Computed values

Within PET-MAD-S 1.6 (machine-learned potential), monoclinic HfZrTi6N8 in P2/m is found to have a heat of formation of -2.0 eV per atom. Within PBE, orthorhombic Ni2AlAs in Pmc2_1 is found to have a heat of formation of -0.4 eV per atom. PbZnO2 in P3121 was studied in MACE-MPA-0 (machine-learned potential), where its heat of formation equals -1.3 eV per atom. Within PET-OMat-S+D3(BJ) (machine-learned potential), a free-standing 2D crystal of monoclinic ZrTiS6 in Pm (1 layer) is found to have a heat of formation of -1.2 eV per atom. tetragonal TaVN in P4/nmm was studied in PET-OMat-S (machine-learned potential), where its heat of formation equals -0.9 eV per atom. monoclinic WVO4 in P2_1 was studied in PBEsol, where its heat of formation equals -2.3 eV per atom. orthorhombic YNb2V4Sn6 in C222 was studied in SCAN (remark: doubtful: it includes the strain energy of another functional's geometry), where its heat of formation equals -0.3 eV per atom. Within r2SCAN, rhombohedral Si3Ge3N8 in R-3m is found to have a heat of formation of -0.6 eV per atom. Within LDA, hexagonal TaWS2Se2 in P-6m2 (remark: doubtful: it includes the strain energy of another functional's geometry) is found to have a heat of formation of -0.9 eV per atom. SnSi3C4 in P3m1 was studied in PBE+D3(BJ) (remark: doubtful: it includes the strain energy of another functional's geometry), where its heat of formation equals 0.1 eV per atom. Within PBEsol, monoclinic Li2ScBiS4 in C2/m is found to have a heat of formation of -1.3 eV per atom. monoclinic TiVO4 in P2_1 was studied in WC, where its heat of formation equals -2.8 eV per atom. Experimentally, B6P (R-3m) has a formation enthalpy of -129.7 kJ/mol (298 K, from white phosphorus; uncertainty up to 25 kcal/mol; assumed Debye temperature used, vapour equilibrium). Within PBEsol, rhombohedral B6P (boron subphosphide) in R-3m is found to have a heat of formation of -0.3 eV per atom. orthorhombic TaWMo in Fmm2 was studied in PBE, where its heat of formation equals -0.1 eV per atom. Within PBEsol, monoclinic In5Al2GaP3Sb5 in Pm is found to have a heat of formation of -0.1 eV per atom. tetragonal Ga2AlP2Sb in I-4m2 was studied in PET-OMAD-S (machine-learned potential), where its heat of formation equals -0.3 eV per atom. Within PBE, orthorhombic Ca2HfZrS6 in Pmc2_1 (remark: doubtful: it includes the strain energy of another functional's geometry) is found to have a heat of formation of -1.8 eV per atom. orthorhombic Ti2N2S in Cmc2_1 was studied in r2SCAN, where its heat of formation equals -1.5 eV per atom. Within MACE-MPA-0 (machine-learned potential), TiSnSe4 in P2/m (remark: doubtful: it includes the strain energy of another functional's geometry) is found to have a heat of formation of -0.7 eV per atom. Within optB86b-vdW, TiSnSSe3 in Cm is found to have a heat of formation of -0.8 eV per atom. Within PBE, trigonal TiMoN2 in P-3m1 (remark: doubtful: it includes the strain energy of another functional's geometry) is found to have a heat of formation of -1.0 eV per atom. triclinic In2PO5 in P-1 was studied in PBEsol, where its heat of formation equals -2.0 eV per atom. Within PBEsol, monoclinic WGeSi in Cm is found to have a heat of formation of -0.2 eV per atom. cubic Ir3Pd in Pm-3m was studied in PBE, where its heat of formation equals 0.2 eV per atom. Within LDA, tetragonal BaSrAu4O8 in I-4 (remark: doubtful: it includes the strain energy of another functional's geometry) is found to have a heat of formation of -1.4 eV per atom. monoclinic Mg2Sc2AlGaO8 in Pm was studied in SevenNet-l3i5 (machine-learned potential), where its heat of formation equals -2.9 eV per atom. Measurements on Sb2O4 (phase not stated) find a formation enthalpy of -907.5 kJ/mol (298 K). Within r2SCAN+rVV10, β-antimony(III,V) oxide in C2/c is found to have a heat of formation of -1.6 eV per atom. Within PET-MAD-S 1.6 (machine-learned potential), trigonal HgSnNP in P3m1 is found to have a heat of formation of 0.5 eV per atom. In experiments on SnO2 (P42/mnm), the formation enthalpy is -577.6 kJ/mol (tetragonal, 298.15 K). rutile SnO2 in P42/mnm was studied in PBEsol, where its heat of formation equals -1.8 eV per atom. TaVN2 in P-6 was studied in SevenNet-l3i5 (machine-learned potential), where its heat of formation equals -1.1 eV per atom. FeOCl-type titanium nitride iodide was studied in PBE+rVV10L (remark: doubtful: it includes the strain energy of another functional's geometry), where its heat of formation equals -1.3 eV per atom. A free-standing 2D crystal of rhombohedral CuAl2S4 in R3m (1 layer) was studied in PBE+D3(BJ), where its heat of formation equals -0.8 eV per atom.